Simulation summary

Formula, Space group, Functional, Wire-grid extinction ratio at 365 nm [dB], Wire-grid transmittance at 365 nm [%]
Mg3Zr5, Amm2, "Meep, on r²SCAN", 25.8, 69
rhombohedral Ag2O11Ta4, "R-3c, No. 167", "Meep, on r²SCAN with the gap of HSE06", 0.2, 96
tetragonal N2SbTh2, "I4/mmm, No. 139", "Meep, on r²SCAN", 22.0, 69
orthorhombic Ag5Ba2Hg, "Cmcm, No. 63", "Meep, on r²SCAN+rVV10", 9.6, 52
HoTi6Sn4, R-3m, "Meep, on r²SCAN+rVV10", 27.8, 65
trigonal Fe3GaSi2, "P-3m1, No. 164", "Meep, on r²SCAN", 23.6, 65
O'3-NaNiO2, "C2/m, No. 12", "Meep, on r²SCAN+U with the gap of HSE06", 2.7, 91
orthorhombic GaOZr3, "Cmcm, No. 63", "Meep, on r²SCAN", 27.2, 65